Within PBE+D3(BJ), rhombohedral InAgCl₄ (space group R3̄m) is found to have a calculated bandgap of 1.1 eV.
tetragonal CuPr₂O₄ (space group I4/mmm) (-2% uniaxial strain along [100]) was studied in DFT (PBEsol), where its calculated bandgap equals 0.0 eV.
rhombohedral SnSi₆Ge₇ (space group R3) (+1.6% biaxial strain in the (0001) plane) was studied in PBE0@PBE, where its calculated bandgap equals 1.4 eV.
Within DFT-LDA, hexagonal CuTi (space group P6̄m2) (-2.4% biaxial strain in the (0001) plane, other dimensions held) is found to have a calculated bandgap of 0.0 eV.